| Compound | Symmetry | Case | Method | Remark | Result |
|---|---|---|---|---|---|
| InBi | P4/nmm | -2% uniaxial strain along [110] | LDA | doubtful: the k-mesh, or the interpolation on it, may be too coarse | density of states within about 0.2 eV of the Fermi level 0.262 states/eV per atom; mean Fermi velocity 5.938 10⁵ m/s |
| TaMoCo3Al3 | Pmm2 | - | PBEsol | - | volume 13 Å³/atom |
| Ti3Ru3IrPt2Sn3 | Imm2 | +0.75% uniaxial strain along [100] | HSE06 | - | calculated band gap 0.0 eV |
| Ag₃Ti | I4/mmm | - | EAM (force field) | - | bulk modulus 108 GPa |
| CoIr₂W | Amm2 | - | BEEF-vdW | - | volume 14 Å³/atom |
| Zr₃Se₂Te₄ | P-3m1 | - | vdW-DF3-opt1 | - | volume 28 Å³/atom |
| Ni₃Cr | Pmmm | - | r2SCAN | doubtful: it relaxed to a cell whose proportions differ from the given one's by over 8% | volume 11 Å³/atom |
| Ru₂TaZr | P4/mmm | ε_[100] = +2.4%, uniaxial | PBEsol | - | density of states within about 0.2 eV of the Fermi level 0.917 states/eV per atom; mean Fermi velocity 3.039 10⁵ m/s; uniaxial stress, positive in tension 2.490 GPa |